Computed values

formula; case; functional; remark; result
bare (111) surface of cubic bixbyite In₂O₃; "Cl atom (in ClF; bonded to F, and to O of the surface) of reacted ClF3 (split into ClF2 (on In and O) and F (on In)), θ = 0.56 nm⁻²"; HSE06 ΔSCF on r2SCAN+rVV10 geometries; "not checked against measurements; other products may be lower; less sure, as electrons probably drifted into a level that the hole pulls down"; chlorine 2p3/2 core-electron binding energy shift (ΔCEBE) from Cl bonded to 3 F in gaseous ClF₃ -3.55 eV
rearranged form of bare C54-TiSi2(001), after adsorbing 15.3 S per nm²; removal of one surface atom as Ti(g), 1.57 nm² cell; r2SCAN+rVV10; "not checked against measurements; a rebuilt layer, which a real surface needn't reach; an upper bound"; E_removal (easiest site found, any ligands from the surface) 7.35 eV
fluorine-modified monoclinic HfO₂(1̄11) (formerly bare, O substituted by 2 F, 0.8 per nm²); recoil ejection of HfF2 from the surface, outward-normal kick to the whole HfF₂ group incl. shared ligands, 5 Hf-O and 3 F-Hf bonds to the surface, Hf 1.23 Å below the highest atom, 1.31 nm² cell, 0 K; DFT (r2SCAN); -; mean Bader charge on the bonded O neighbors before the kick -1.30 e
aqueous-phase reaction of HF plus H₃O⁺ with the titanium silicate model cluster Ti(OH)₃–OSi(OH)₃ that breaks the Ti–O bond; 3 additional explicit water molecules, 1 M preassociated etchant, incoming ligand binds to the metal first; ωB97M-V/SMD//B3LYP-D4; "this method missed its lab check; includes the metal's uptake of water; the metal may hold too few waters; forms with a further bridge, which can be much lower, were left out"; "relative Gibbs energy of the pre-reactive complex (25 °C, separated reactants as zero) -27.1 kJ/mol; relative Gibbs energy of intermediate 1 (bond intact, new group other than H2O on the metal center, 25 °C, separated reactants = 0) -69.5 kJ/mol; second-intermediate free energy referenced to the free reactants (bond not yet broken, entering group other than water bonded to the metal, 25 °C) -47.8 kJ/mol; free energy of the third transition state (Ti-O bond breaking) with respect to the isolated reactants at 25 °C -31.4 kJ/mol; ΔG(separated reactants → product complex) at 25 °C -41.7 kJ/mol"